Calculated properties

DFT (PBEsol) gives Mg2AuAg (space group No. 119) a compression modulus of 86 GPa.

PET-OMat-S (machine-learned potential) gives LaIrSi3 (space group No. 107) (remark: without LO-TO splitting) a highest phonon wavenumber at q = 0 (without LO–TO splitting) of 375 1/cm.

HISS gives B4AlPSb4 (space group No. 160) a near-Fermi-level density of states (DOS, window half-width ≈ 0.2 eV) of 0.095 states/eV per atom.

rMS-RPBEl predicts that BaNiSnSb (space group No. 63) (remark: doubtful: it includes the strain energy of another functional's geometry) has a heat of formation of -0.6 eV/atom.

r2SCAN meta-GGA gives Zn2Ge2P3Sb (space group No. 5) a calculated smallest valence-to-conduction band gap at the same k-point of 1.006 eV.

HISS+SOC predicts that CdHg2Zn2Se5 (space group No. 160) (+3.6% biaxial strain parallel to (0001), zero out-of-plane strain) has a calculated energy gap of 0.9 eV.

r2SCAN meta-GGA predicts that RbCdSbBr3Cl3 (space group No. 1) has a cell volume per atom of 35 A^3/atom.

TM gives Sr2FeO2F2 (space group No. 139) ([110] axis strained uniaxially by -1.2%) a magnetic moment of 0.5 μB per atom.

HSE06 hybrid DFT gives Cd2ICl3 (space group No. 8) a calculated smallest valence-to-conduction band gap at the same k-point of 3.399 eV.

M06 gives InPO4 (space group Cmmm) a calculated smallest valence-to-conduction band gap at the same k-point of 3.595 eV.

DFT (PBEsol) gives CaPb2TeO6 (space group C2/m) a cell volume per atom of 14 A^3/atom.

r2SCAN meta-GGA gives Rb2BaThS4 (space group No. 10) (fixed Rb2BaThSe4 cell) a mean NN distance of 3.074 Å and a d_avg (S site to first-shell neighbours) of 2.886 Å.